Simulation summary

formula & space group & functional & result \\
\hline
Cs2TcIBr5 & I4mm & HSE06 & computed band gap 2.4 eV \\
Pb$_2$MgO$_2$Cl$_2$ & C2/m & r2SCAN+rVV10 & Cl 3p PDOS per atom integrated over occupied states 5.6; DOS-weighted average of E − E$_{VBM}$ over occupied Cl 3p states -2.54 eV \\
Rb2Zn2AsP & P-6m2 & r2SCAN+rVV10 & electric field gradient (EFG) V$_{zz}$ at rubidium nuclei -6.08 ×10²¹ V/m²; rubidium electric field gradient (EFG) asymmetry parameter 0.00; size of the Rb NMR quadrupolar coupling C$_Q$ 19.6 MHz; max. NQR freq. (Rb) 9.81 MHz; electric field gradient (EFG) V$_{zz}$ at arsenic nuclei -3.63 ×10²¹ V/m²; arsenic electric field gradient (EFG) asymmetry parameter 0.00 \\
In$_5$S$_8$ & F-43m & HSE06 & max abs(m) in S atomic spheres 0.19 μB \\
Sr$_3$MoN$_4$ & Pmn2$_1$ & r²SCAN & CBM effective mass 1.50 mₑ \\
Sc$_3$Ru$_2$Ag & P4/mmm & r²SCAN & elastic stiffness C11 225 GPa; elastic stiffness C12 66.4 GPa; elastic stiffness C13 88.2 GPa; elastic stiffness C33 134 GPa; elastic stiffness C44 47.7 GPa; elastic stiffness C66 47.5 GPa \\
CuCd$_3$Cl$_8$ & C2/m & r2SCAN+U+rVV10 & computed band gap 1.1 eV \\
Sc$_3$Mg$_2$Pd$_2$ & C2/m & r²SCAN & unscreened Drude ħω_p 3.13 eV; lowest of the three principal unscreened plasma energies 2.62 eV; ħω of the lowest plasmon 11.36 eV; plasmonic quality factor −ε$_1$/ε$_2$ at 633 nm 0.27; solar absorptivity of the opaque material 40 %; daylight transmittance of a 10 nm film 32 % \\
Ag$_8$Cr$_3$O$_{12}$I$_2$ & P6$_3$/m & r²SCAN & O 2p PDOS per atom integrated over occupied states 4.8; DOS-weighted average of E − E$_{VBM}$ over occupied O 2p states -3.67 eV \\
NbRhPdCu & I-4m2 & r²SCAN & Nb 4d PDOS per atom integrated over occupied states 4.1; occupied Nb 4d band center relative to the Fermi level -2.99 eV; Rh 4d PDOS per atom integrated over occupied states 8.3; occupied Rh 4d band center relative to the Fermi level -2.78 eV; Pd 4d PDOS per atom integrated over occupied states 9.2; occupied Pd 4d band center relative to the Fermi level -3.88 eV \\
AgPdF$_5$ & Immm & r²SCAN & enthalpy of formation -1.4 eV atom⁻¹ \\
Rb3Na2RhF9 & P-3m1 & r²SCAN & hole effective mass in the ab plane 5.9 mₑ \\
Pt$_2$Ag$_2$Au$_3$ & C2/m & r²SCAN & Pt 5d projected DOS at the Fermi level (states/eV per Pt atom) 0.65; Ag 4d projected DOS at the Fermi level (states/eV per Ag atom) 0.046; Au 5d projected DOS at the Fermi level (states/eV per Au atom) 0.094 \\
YSc$_2$PtGa$_3$Ge$_2$ & Amm2 & r²SCAN & Y 4d PDOS per atom integrated over occupied states 2.2; occupied Y 4d band center relative to the Fermi level -3.14 eV; Sc 3d PDOS per atom integrated over occupied states 1.8; occupied Sc 3d band center relative to the Fermi level -2.39 eV; Pt 5d PDOS per atom integrated over occupied states 8.9; occupied Pt 5d band center relative to the Fermi level -4.48 eV \\
Y2Ir3PdGa4 & P-4m2 & r²SCAN & Ga 4s PDOS per atom integrated over occupied states 1.1; occupied Ga 4s band center relative to the Fermi level -7.25 eV; Ga 4p PDOS per atom integrated over occupied states 2.2; occupied Ga 4p band center relative to the Fermi level -3.59 eV \\
C$_8$H$_{16}$N$_2$O$_6$S & C2/c & r2SCAN+rVV10 & effective mass m$_n$* for electrons 3° away from the c axis 8.2 mₑ \\
Cs$_2$PaI$_6$ & Fm-3m & r2SCAN+rVV10 & NN Pa–I separation 3.02 Å; NN Cs–I separation 4.20 Å \\
Ag$_4$NiTeO$_6$ & P-1 & r2SCAN+U & electric field gradient (EFG) V$_{zz}$ at nickel nuclei 0.91 ×10²¹ V/m²; nickel electric field gradient (EFG) asymmetry parameter 0.48; size of the Ni NMR quadrupolar coupling C$_Q$ 3.56 MHz; max. NQR freq. (Ni) 1.84 MHz; electric field gradient (EFG) V$_{zz}$ at tellurium nuclei -2.05 ×10²¹ V/m²; tellurium electric field gradient (EFG) asymmetry parameter 0.21 \\
MgTa$_6$C$_3$S$_6$ & C2/m & r²SCAN & Ta 5d projected DOS at the Fermi level (states/eV per Ta atom) 0.43; C 2p projected DOS at the Fermi level (states/eV per C atom) 0.053; S 3p projected DOS at the Fermi level (states/eV per S atom) 0.12 \\
AgPuS$_2$ & P2$_1$/m & r²SCAN & energy separation to the next valence band of the same spin 0.04 eV \\
BaPd$_6$Ag$_6$ & Immm & r²SCAN & unscreened Drude ħω_p 4.21 eV; lowest of the three principal unscreened plasma energies 3.73 eV; ħω of the lowest plasmon 7.73 eV; plasmonic quality factor −ε$_1$/ε$_2$ at 633 nm 0.38; solar absorptivity of the opaque material 38 %; daylight transmittance of a 10 nm film 34 % \\
Hg$_2$Mo$_2$O$_7$ & P-1 & r²SCAN & slope of E$_g$ versus pressure -112 meV/GPa; computed bandgap volume deformation potential α$_V$ 4.14 eV; computed logarithmic volume derivative of the minimum direct bandgap 3.73 eV; inverse volume compressibility 37.0 GPa \\
ZrMnIn$_5$ & P4/mmm & r²SCAN & In 5p PDOS per atom integrated over occupied states 2.1; occupied In 5p band center relative to the Fermi level -3.52 eV \\
TiCoNi$_2$ & P4/mmm & r²SCAN & saturation magnetization 0.22 T; spin polarization of the density of states at the Fermi level -87 % \\